First-principles data

Crystal; Space group; System; Functional; Remark; Result
Lu₀.₅Gd₁.₅O₃; Ia3̄; chemically disordered alloy; hybrid DFT (HSE06); -; calculated band gap E_g 5.18 eV
BaIrGa; P4/nmm; -; r2SCAN+rVV10; -; N(E_F) including spin-orbit coupling 0.19 per eV per atom
SnTe2S6; C2/m; (100) surface, ending in Te over 2 S, from the bulk band edges; hybrid DFT (HSE06); -; E_vac − E_CBM 4.42 eV
CdPo; F4̄3m; (110)-oriented surface, terminated by CdPo over CdPo; r2SCAN+rVV10; -; "out-of-plane displacement of outer cadmium atoms (positive away from the slab centre) -0.65 Å; out-of-plane displacement of outer polonium atoms (positive away from the slab centre) 0.26 Å"
ScSbTe₃; Pnma; antisite Te on the Sb sublattice; r2SCAN+rVV10 with HSE06 band edges; -; "unpaired electron count at charge +1 0.00; unpaired electron count at charge 0 1; unpaired electron count at charge -1 0.00"
half-Heusler TiPtGe; F-43m; (111) surface, ending in Ge over Pt, from the bulk band edges; DFT (r2SCAN); -; VBM depth below vacuum 5.11 eV
TbHo₃S₆; P2₁/m; Tb vacancy; r2SCAN with HSE06 band edges; "further charges may be stable; 4f levels left out"; "(1-/1+) defect level above the top of the valence band 0.67 eV; (1-/1+) defect level below the bottom of the conduction band 1.22 eV; (3-/1-) defect level above the top of the valence band 0.95 eV; (3-/1-) defect level below the bottom of the conduction band 0.94 eV"
BaAlNbO5; C2/c; Nb vacancy; DD-RSH-CAM; further charges may be stable; "(1-/3+) defect level above the top of the valence band 2.76 eV; (1-/3+) defect level below the bottom of the conduction band 3.12 eV; (3-/1-) defect level above the top of the valence band 2.99 eV; (3-/1-) defect level below the bottom of the conduction band 2.89 eV; (5-/3-) defect level above the top of the valence band 4.15 eV; (5-/3-) defect level below the bottom of the conduction band 1.73 eV"